DFT results

Zr2MnFe3 (space group R-3m), (11-20) surface by DFT (r2SCAN) → surface energy 2.38 J/m2